Calculations on the Sr-Mg-Cu compound SrMgCu [C2/m] with r2SCAN yield a formation energy from the elements of -0.06 eV atom⁻¹.
Calculations on FePdSb4 (iron palladium antimonide) [P2/m] with r2SCAN yield a formation energy from the elements of -0.14 eV atom⁻¹.
Calculations on the Tm-Pt compound Tm5Pt4 [Pnma] with r2SCAN yield a formation energy from the elements of -1.34 eV atom⁻¹.
With r2SCAN, we obtain for the La-Ir-Ga compound La5IrGa2 [Pbam] a formation energy from the elements of -0.62 eV atom⁻¹.
With r2SCAN, we obtain for the Ca-Au-Zn compound CaAu7Zn5 [Imm2] a formation energy from the elements of -0.36 eV atom⁻¹.
Calculations on Lu2Mo3Si4 [Pnma] with r2SCAN yield a formation energy from the elements of -0.72 eV atom⁻¹.
Calculations on the Ta-W compound Ta11W [Cmmm] with r2SCAN yield a formation energy from the elements of -0.01 eV atom⁻¹.
With r2SCAN, we obtain for the Ba-Mg-Ag compound Ba4MgAg [P4/mmm] a formation energy from the elements of -0.10 eV atom⁻¹.